Computed values

We ran DFT (r2SCAN) on Be4IBrF6 (C2) and found that its ε_static (polaron model input) is 4.2.
We ran DFT (r2SCAN) on CrVO4-type indium orthovanadate and found that its ε_static (polaron model input) is 8.9.
When K2PdC2 (P-3m1) is calculated with DFT (r2SCAN), the ε_static (polaron model input) is 9.9.
We ran r2SCAN+rVV10 on Ga₄SnTeSe₃ (Pnma, no. 62) and found that its ε_static (polaron model input) is 11.6.
When Pd₂TiTe₂ (I4̄2d, no. 122) is calculated with r2SCAN+rVV10, the ε_static (polaron model input) is 20.8 and the mean longitudinal optical phonon energy ħω_LO is 28 meV.
We ran r2SCAN+rVV10 on Zn₂AlAsSe₂ (Imm2, no. 44) and found that its ε_static (polaron model input) is 9.8.
We ran DFT (r2SCAN) on MgPdF₆ (R3̄, no. 148) and found that its ε_static (polaron model input) is 5.0.
When KScSeS (R3m, no. 160) is calculated with r2SCAN+rVV10, the ε_static (polaron model input) is 13.0.
When hafnium(IV) sulfide (I4₁/amd, no. 141) is calculated with DFT (r2SCAN), the ε_static (polaron model input) is 39.7.